* wurtzite GaN [P63mc], Os on Ga's site, charge 0, spin 1/2, about Cs symmetry, nucleus: Ga with 4 N at 1.95 to 1.96 Å, 3.21 Å from the atom with the most spin: HSE06 ⁶⁹Ga quadrupole coupling constant 4.25 MHz, asymmetry parameter η 0.60, atomic spin population (Voronoi partitioning) 0.008 electrons, s contribution to the site's PAW-sphere spin magnetisation 0.004 electrons, p-projected spin magnetization within the atom's PAW sphere 0.004 electrons, d-projected spin magnetization within the atom's PAW sphere 0.001 electrons
* monoclinic Ga2O3, O-Sn pair (O_i–Sn_Ga), charge 0, spin 1/2, on the Ga site with 6 O at a mean 2.00 Å, about C1 symmetry, nucleus: Ga with 5 O at 1.86 to 2.01 Å, 2.01 Å from the atom with the most spin: HSE06 (remark: this charge is never the stable one) ⁶⁹Ga quadrupole coupling constant 20.0 MHz, asymmetry parameter η 0.71, atomic spin population (Voronoi partitioning) -0.010 electrons, s contribution to the site's PAW-sphere spin magnetisation -0.005 electrons, p-projected spin magnetization within the atom's PAW sphere -0.007 electrons